Computed values

At the r2SCAN meta-GGA level, GaAlSb2(110) (I-42d) shows a valence band maximum below the vacuum level of 4.89 eV.
According to r2SCAN+rVV10, PbS(010) (Cmcm) has an electron affinity χ from a semilocal functional of 3.09 eV and a depth of the valence band maximum below the vacuum level in semilocal DFT of 4.35 eV. Experiment gives PbS (Fm-3m) an electron affinity of 4.6 eV (300 K) and an ionisation energy of 5 eV (photoemission threshold).
At the an independent-particle absorption spectrum (r2SCAN, shifted to HSE06's gap) level, Sr9Lu3ScGa2O18 (P-3c1) (gap: HSE06, wavelength: 589, thickness: 500) shows a calculated absorption onset relative to the band gap of 0.00 eV, a n(589 nm) of 1.94 and a double refraction for 589 nm light of 0.074.
At the r2SCAN meta-GGA level, Na14Cd3Sb4O20 (P-1) shows a net magnetization of 0.00 μB/atom.
At the r2SCAN+rVV10 level, zinc blende ZnPo shows a B0 of 45 GPa.
According to HSE06 hybrid DFT, GeSi7 (P21) has a calculated direct gap Eg^dir of 1.66 eV and a calculated band-gap energy (incl. SOC) of 1.47 eV.
At the r2SCAN+U level, VAsO5 (P212121) shows an elastic shear modulus of 61 GPa and a modulus of elasticity of 150 GPa.
At the r2SCAN meta-GGA level, LiAgMg3Ge2S8 (P-4) shows a volumetric mass density of 2.94 g cm⁻³, an energy relative to competing phases of 50 meV atom⁻¹ and an E_coh of 3.71 eV/atom.